When SnGe2Te3 (space group Cm, no. 8) is calculated with HSE, the theoretical direct band gap is 0.699 eV.